First-principles data

H-passivated Si(100)-2×1 with each dimer atom bonded to one H, reaction Si-H* + Ru(dmpd)2 → Si-Ru(dmpd)* + Hdmpd (with further changes of bonds; Ru(dmpd)2 = bis(2,4-dimethylpentadienyl)ruthenium), 1.18 nm² supercell / HSE06-D3(BJ)//r2SCAN+rVV10 (remark: not checked against measurements) / final-state energy with products adsorbed, relative to reactants at infinite separation: -0.82 eV